r2SCAN ΔSCF on r2SCAN+rVV10 geometries predicts that a surface Zn atom (bonded to 3 O, and to S of the adsorbate; 1.5 Å below the adsorbate-free surface's top heavy atom; one of 2 alike) beside reacted H2S (split into SH (on Zn) and H (on O)) on bare a-InGaZnO4 surface (coverage 0.86 per nm²) (remark: its lab check passed, but had no case like this; one small patch, and a learned potential made the glass; its calibration, in a metal, may not carry over; other products may be lower) has a BE(Zn 2p3/2) relative to E_vac of the surface prior to adsorption (single-line experimental calibration) of 1027.43 eV.
rev-vdW-DF2 on r2SCAN+rVV10 geometries predicts that the reaction Si-O + NH3 → Si-NH2 + H-O of one molecule with one Si-O bond in amorphous SiO2 (at one 1.63 Å bond picked as typical, with the attacked Si bonded to 4 O, and the leaving O to 2 Si at an angle of 125° to the bond) (remark: barely checked against measurements; a learned potential made the glass; probably about 0.2 eV too low, to judge by coupled cluster on molecules) has a barrier height ΔE‡ relative to the infinitely separated molecule and glass of 1.70 eV and an ETS − E(lowest state of the molecule beside the bond) of 1.89 eV.